Calculated properties

SrMgAl₂Sn (space group Imm2, orthorhombic) by DFT-r2SCAN -> number of electrons in occupied 3p states per Al atom 2.7, occupied Al 3p band centre relative to EF -2.98 eV, number of electrons in occupied 5s states per Sn atom 1.4, occupied Sn 5s band centre relative to EF -8.02 eV, number of electrons in occupied 5p states per Sn atom 3.6, occupied Sn 5p band centre relative to EF -2.81 eV
Fe₆Si₅ (space group C2/m, monoclinic) by DFT-r2SCAN -> number of electrons in occupied 3d states per Fe atom 6.9, occupied Fe 3d band centre relative to EF -2.76 eV, number of electrons in occupied 3p states per Si atom 2.9, occupied Si 3p band centre relative to EF -4.77 eV
HoTl3 (space group Pm-3m) by DFT-r2SCAN -> number of electrons in occupied 5d states per Ho atom 2.1, occupied Ho 5d band centre relative to EF -2.19 eV, number of electrons in occupied 6s states per Tl atom 1.3, occupied Tl 6s band centre relative to EF -6.31 eV, number of electrons in occupied 6p states per Tl atom 1.8, occupied Tl 6p band centre relative to EF -2.96 eV
C₁₀H₁₄Br₂Ru (space group P1̄, triclinic) by r2SCAN+rVV10 -> number of electrons in occupied 4d states per Ru atom 6.7, centroid of the occupied Ru 4d PDOS (E_VBM = 0) -1.58 eV, number of electrons in occupied 2p states per C atom 3.2, number of electrons in occupied 1s states per H atom 0.6, centroid of the occupied H 1s PDOS (E_VBM = 0) -5.46 eV, number of electrons in occupied 4p states per Br atom 5.4
Y₂Sc₃Sb₂ (space group C2/m, monoclinic) by r2SCAN+rVV10 -> number of electrons in occupied 4d states per Y atom 2.2, occupied Y 4d band centre relative to EF -1.48 eV, number of electrons in occupied 3d states per Sc atom 1.8, occupied Sc 3d band centre relative to EF -1.38 eV, number of electrons in occupied 5s states per Sb atom 1.5, occupied Sb 5s band centre relative to EF -10.10 eV
Ag₃Al₄ (space group R3̄m, rhombohedral) by DFT-r2SCAN -> number of electrons in occupied 4d states per Ag atom 9.8, occupied Ag 4d band centre relative to EF -5.44 eV, number of electrons in occupied 3p states per Al atom 2.2, occupied Al 3p band centre relative to EF -4.23 eV
Sr₂GaN (space group Pnma, orthorhombic) by r2SCAN+rVV10 -> number of electrons in occupied 4s states per Ga atom 1.4, occupied Ga 4s band centre relative to EF -5.55 eV, number of electrons in occupied 4p states per Ga atom 2.4, occupied Ga 4p band centre relative to EF -1.54 eV, number of electrons in occupied 2p states per N atom 4.6, occupied N 2p band centre relative to EF -2.46 eV
La6MgIn5 (space group Cmmm) by DFT-r2SCAN -> number of electrons in occupied 5d states per La atom 2.2, occupied La 5d band centre relative to EF -1.58 eV, number of electrons in occupied 4f states per La atom 0.1, occupied La 4f band centre relative to EF -0.88 eV, number of electrons in occupied 5s states per In atom 1.2, occupied In 5s band centre relative to EF -5.30 eV
Y6Rh2Bi (space group Immm) by DFT-r2SCAN -> number of electrons in occupied 6p states per Bi atom 3.7, occupied Bi 6p band centre relative to EF -3.28 eV
HfRhAuZn (space group I4̄m2, tetragonal) by DFT-r2SCAN -> number of electrons in occupied 3d states per Zn atom 9.9, occupied Zn 3d band centre relative to EF -8.05 eV
Hf2CuSi2 (space group C2/m) by DFT-r2SCAN -> number of electrons in occupied 5d states per Hf atom 3.3, occupied Hf 5d band centre relative to EF -2.53 eV, number of electrons in occupied 3d states per Cu atom 9.6, occupied Cu 3d band centre relative to EF -4.25 eV, number of electrons in occupied 3p states per Si atom 3.1, occupied Si 3p band centre relative to EF -3.88 eV
Tl₂USnTe₄ (space group P2/m, monoclinic) by r2SCAN+rVV10 -> number of electrons in occupied 6s states per Tl atom 1.9, centroid of the occupied Tl 6s PDOS (E_VBM = 0) -5.07 eV, number of electrons in occupied 6p states per Tl atom 1.1, number of electrons in occupied 6d states per U atom 2.4, number of electrons in occupied 5f states per U atom 2.9, centroid of the occupied U 5f PDOS (E_VBM = 0) -0.91 eV
CsTaSe₃ (space group P6₃mc, hexagonal) by r2SCAN+rVV10 -> number of electrons in occupied 5p states per Cs atom 6.0, centroid of the occupied Cs 5p PDOS (E_VBM = 0) -8.26 eV, number of electrons in occupied 5d states per Ta atom 3.7, number of electrons in occupied 4p states per Se atom 4.6, centroid of the occupied Se 4p PDOS (E_VBM = 0) -2.57 eV
Ba₂Mg₅Ag₄ (space group Fmmm, orthorhombic) by DFT-r2SCAN -> number of electrons in occupied 5p states per Ba atom 6.0, occupied Ba 5p band centre relative to EF -14.16 eV, number of electrons in occupied 4d states per Ag atom 9.9, occupied Ag 4d band centre relative to EF -5.15 eV
ScZr4Ni5Sn5 (space group R3m) by DFT-r2SCAN -> number of electrons in occupied 5s states per Sn atom 1.4, occupied Sn 5s band centre relative to EF -7.51 eV, number of electrons in occupied 5p states per Sn atom 3.2, occupied Sn 5p band centre relative to EF -2.32 eV
Sr₃La₃MgTe₈ (space group R3̄m, rhombohedral) by r2SCAN+rVV10 -> number of electrons in occupied 5d states per La atom 1.9, number of electrons in occupied 4f states per La atom 0.2, occupied La 4f band centre relative to EF -2.68 eV, number of electrons in occupied 5s states per Te atom 1.7, occupied Te 5s band centre relative to EF -11.61 eV, number of electrons in occupied 5p states per Te atom 4.9